DFT results

Compound  Symmetry  Theory  Result
TiV2Ir  P4_2/mmc  r2SCAN  nearest-neighbour V–V distance 2.38 Å; nearest-neighbour Ti–Ti distance 2.45 Å; nearest-neighbour V–Ir distance 2.68 Å
MoSAt  F-43m  r2SCAN+rVV10  nearest-neighbour Mo–S distance 2.36 Å; nearest-neighbour Mo–At distance 3.04 Å
double perovskite Cs2NaScCl6  Fm-3m  r2SCAN+rVV10  nearest-neighbour Sc–Cl distance 2.48 Å; nearest-neighbour Na–Cl distance 2.72 Å; nearest-neighbour Cs–Cl distance 3.68 Å
EuMn2GeN  Cmcm  r2SCAN  nearest-neighbour Mn–N distance 1.88 Å; nearest-neighbour Mn–Ge distance 2.53 Å; nearest-neighbour Eu–N distance 2.68 Å
AsCl11  P-1  r2SCAN+rVV10  nearest-neighbour Cl–Cl distance 2.13 Å; nearest-neighbour As–Cl distance 2.23 Å
TbPd2Sn  Fm-3m  r2SCAN  nearest-neighbour Pd–Sn distance 2.93 Å; nearest-neighbour Tb–Pd distance 2.93 Å
Na3LiZr3Se8  R-3m  r2SCAN  nearest-neighbour Zr–Se distance 2.68 Å; nearest-neighbour Li–Se distance 2.77 Å; nearest-neighbour Na–Se distance 2.94 Å
Bi14CrO24  P1  r2SCAN  nearest-neighbour Cr–O distance 1.64 Å; nearest-neighbour Bi–O distance 2.08 Å
Li2CuRhO4  P2/m  r2SCAN  nearest-neighbour Cu–O distance 1.92 Å; nearest-neighbour Li–O distance 2.02 Å; nearest-neighbour Rh–O distance 2.02 Å
AlAsS3  C2/m  r2SCAN+rVV10  nearest-neighbour As–S distance 2.27 Å; nearest-neighbour Al–S distance 2.29 Å
Ag4Cl2F3  C2/c  r2SCAN  nearest-neighbour Ag–F distance 2.24 Å; nearest-neighbour Ag–Cl distance 2.46 Å
CaLa3Ag2  Pmc2_1  r2SCAN  nearest-neighbour La–Ag distance 3.08 Å; nearest-neighbour Ca–Ag distance 3.14 Å
CsRaSiO3(OH)  P2_1  r2SCAN  nearest-neighbour H–O distance 0.99 Å; nearest-neighbour Si–O distance 1.62 Å; nearest-neighbour Ra–O distance 2.69 Å; nearest-neighbour Cs–O distance 2.94 Å
Ho3NiGe2  Pnma  r2SCAN  nearest-neighbour Ni–Ge distance 2.48 Å; nearest-neighbour Ho–Ni distance 2.77 Å
SrAu5In2  Immm  r2SCAN  nearest-neighbour Au–In distance 2.70 Å; nearest-neighbour Sr–Au distance 3.33 Å
Mn2PaSe6  C2/m  r2SCAN+rVV10  nearest-neighbour Mn–Se distance 2.47 Å; nearest-neighbour Pa–Se distance 2.74 Å